First-principles data

[r²SCAN+U] Fe4Sb2O9 in P321: calculated density = 4.81 g cm⁻³, decomposition energy (negative if stable) = 42 meV per atom
[r2SCAN meta-GGA] InTi8Sn7F48 in P4/mmm: calculated density = 2.99 g cm⁻³, decomposition energy (negative if stable) = 60 meV per atom, E_coh = 4.79 eV atom⁻¹
[r2SCAN meta-GGA] V2TeO7 in P212121: calculated density = 3.33 g cm⁻³, decomposition energy (negative if stable) = 19 meV per atom, E_coh = 5.18 eV atom⁻¹
[r²SCAN+rVV10] CuP3O8 in P-1: calculated density = 3.18 g cm⁻³, decomposition energy (negative if stable) = 70 meV per atom, E_coh = 5.06 eV atom⁻¹
[r2SCAN meta-GGA] Ti4C3N in R-3m: calculated density = 5.03 g cm⁻³, decomposition energy (negative if stable) = 8 meV per atom, E_coh = 7.04 eV atom⁻¹, DOS at EF = 0.18 per eV per atom
[HSE06 hybrid DFT] La5Al3Ti3O18 in P-1: calculated density = 5.97 g cm⁻³, decomposition energy (negative if stable) = 21 meV per atom
[r2SCAN meta-GGA] Y2Pd6B in Fm-3m: calculated density = 9.43 g cm⁻³, decomposition energy (negative if stable) = 5 meV per atom, E_coh = 5.18 eV atom⁻¹, DOS at EF = 1.07 per eV per atom
[r²SCAN+rVV10] KBa7Bi2SbTe3 in P21/m: calculated density = 5.13 g cm⁻³, decomposition energy (negative if stable) = 95 meV per atom, E_coh = 3.76 eV atom⁻¹